Computed values

Formula  Symmetry  Method  Result
orthorhombic strontium calcium aluminum oxide (SrCaAl4O8)  Imm2  r2SCAN  field gradient Vzz (Sr) -6.54 ×10²¹ V/m²; field gradient's asymmetry (Sr) 0.52; quadrupole coupling size (Sr) 48.3 MHz; highest NQR line (Sr) 7.86 MHz; field gradient Vzz (Ca) -2.47 ×10²¹ V/m²; field gradient's asymmetry (Ca) 0.67
cubic barium gallium oxide (Ba12Ga3O4)  Im-3  r²SCAN+rVV10  electrons per atom (filled shells, Ba 5p) 5.9; band centre from the Fermi level (filled shells, Ba 5p) -14.14 eV; electrons per atom (filled shells, Ga 4s) 1.6; band centre from the Fermi level (filled shells, Ga 4s) -5.22 eV; electrons per atom (filled shells, Ga 4p) 3.4; band centre from the Fermi level (filled shells, Ga 4p) -0.64 eV